Q: What does r2SCAN+SOC give for a neutral aluminum-site vacancy in trigonal AlGaBa in #156 (54 atoms per supercell)?
A: The N(E) within ~0.4 eV of EF is 0.581 states/eV per atom.

Q: What does HSE06 hybrid DFT give for hexagonal Ru2B3 in #194?
A: The N(E) within ~0.4 eV of EF is 0.150 states/eV per atom.